{"formula": "ordered Cd₀.₇₅Zn₀.₂₅Se₀.₇₅Te₀.₂₅", "sg": "Cm", "xc": "HSE", "lattice constant a [Å]": 16.07, "unit-cell parameter b [Å]": 4.329, "cell length c [Å]": 7.531, "ρ [g/cm³]": 5.497, "mean NN distance [Å]": 2.597, "β angle of the conventional unit cell [deg]": 117.8}
{"formula": "MoW₂TaP₄", "sg": "C2", "xc": "r²SCAN", "lattice constant a [Å]": 7.216, "unit-cell parameter b [Å]": 5.634, "cell length c [Å]": 6.510, "ρ [g/cm³]": 10.81, "mean NN distance [Å]": 2.460, "β angle of the conventional unit cell [deg]": 116.9}
{"formula": "Sb2S2Te", "sg": "R3m", "xc": "r²SCAN+rVV10", "lattice constant a [Å]": 4.026, "cell length c [Å]": 28.71, "ρ [g/cm³]": 5.379, "mean NN distance [Å]": 2.828}
{"formula": "2H-tungsten(IV) selenide", "sg": "P6₃/mmc", "case": "+1.5% biaxial strain in the (0001) plane", "xc": "r²SCAN+D3(BJ)", "lattice constant a [Å]": 3.349, "cell length c [Å]": 12.99, "ρ [g/cm³]": 8.996, "mean NN distance [Å]": 2.541, "shortest Se–neighbor distance in the first coordination shell [Å]": 2.541, "longest Se bond length in the first coordination shell [Å]": 2.541, "observed": "unstrained WSe2 (2H, P63/mmc): a = 3.282, c = 12.937 Å; unstrained WSe2 (P63/mmc): density = 9.32 g/cm³"}
{"formula": "SnCl₃", "sg": "C2/m", "case": "at 4 GPa", "xc": "r²SCAN+D3(BJ)", "remark": "doubtful: the cell's symmetry or starting geometry may have kept it from a lower structure", "lattice constant a [Å]": 6.223, "unit-cell parameter b [Å]": 10.38, "cell length c [Å]": 6.229}
{"formula": "In₄As₂NP", "sg": "Cm", "case": "+2% uniaxial strain along [001]", "xc": "r²SCAN", "lattice constant a [Å]": 15.09, "unit-cell parameter b [Å]": 4.057, "cell length c [Å]": 7.207, "ρ [g/cm³]": 5.583, "mean NN distance [Å]": 2.398, "shortest As–neighbor distance in the first coordination shell [Å]": 2.566}
{"formula": "CuIrHf", "sg": "Cmcm", "xc": "r²SCAN", "lattice constant a [Å]": 4.191, "unit-cell parameter b [Å]": 9.095, "cell length c [Å]": 5.057, "ρ [g/cm³]": 14.96, "mean NN distance [Å]": 2.614, "shortest Hf–neighbor distance in the first coordination shell [Å]": 2.705}
{"formula": "Sn₃As₄", "sg": "P4̄3m", "xc": "r²SCAN", "lattice constant a [Å]": 5.815, "ρ [g/cm³]": 5.539, "mean NN distance [Å]": 2.653}
{"formula": "InGaZnO₄ (indium gallium zinc oxide)", "sg": "R3m", "case": "-1% biaxial strain in the (0001) plane", "xc": "r²SCAN", "lattice constant a [Å]": 3.286, "cell length c [Å]": 26.05, "ρ [g/cm³]": 6.419, "mean NN distance [Å]": 1.982, "shortest O–neighbor distance in the first coordination shell [Å]": 1.897, "longest O bond length in the first coordination shell [Å]": 2.187, "observed": "InGaZnO4 (amorphous): density = 5.9 g/cm³ (film, X-ray reflectivity)"}
{"formula": "CdSr₂I₆", "sg": "C2/m", "xc": "r²SCAN+rVV10", "remark": "doubtful", "lattice constant a [Å]": 16.14}
{"formula": "RuNb₂Ta₂", "sg": "I4/mmm", "xc": "GGA-PBEsol", "lattice constant a [Å]": 3.197, "cell length c [Å]": 16.26, "ρ [g/cm³]": 12.96, "mean NN distance [Å]": 2.762}
{"formula": "ordered InP₀.₄As₀.₄Sb₀.₂", "sg": "R3m", "xc": "r²SCAN", "lattice constant a [Å]": 4.322, "cell length c [Å]": 53.10, "ρ [g/cm³]": 5.262, "mean NN distance [Å]": 2.615}